Calculated properties

When SnGeSi₆O₁₆ [C2, No. 5] is calculated with r2SCAN meta-GGA (remark: doubtful: it includes the strain energy of another functional's geometry), the energy of mixing from GeSi3O8 and SnSi3O8 in the C2 structure is 0.656 meV/atom.